DFT results

crystal & symmetry & functional & remark & E_f [eV/atom] \\
\hline
NiIrSi2 & Pmn21 & r²SCAN & - & -0.64 \\
HgCdSTe & R3m & r²SCAN & - & -0.41 \\
YGaO3 & R-3c & PW91 & - & -2.69 \\
scandium orthotantalate (ScTaO4) & C2/m & GGA-PBEsol & - & -3.26 \\
In2Al5 & C2/m & PET-OMat-S (machine-learned potential) & - & 0.09 \\
CuCrBr4 & P2/m & vdW-DF2 & - & -0.91 \\
MoSn2 & P6222 & SCAN & doubtful: it includes the strain energy of another functional's geometry & 0.20 \\
FeCo2Ni3 & P4mm & AM05 & doubtful: it includes the strain energy of another functional's geometry & 0.00 \\
In4AlP3Sb2 & R3m & SevenNet-0 (machine-learned potential) & - & -0.18 \\
Ge5Si2C & P3m1 & GGA-PBE & doubtful: it includes the strain energy of another functional's geometry & 0.33 \\
MgHg3ZnTe5 & Imm2 & PET-OMat-S (machine-learned potential) & - & -0.35 \\
HfTaSe4 & C2/m & PET-OMAD-S (machine-learned potential) & doubtful: it includes the strain energy of another functional's geometry & -1.05 \\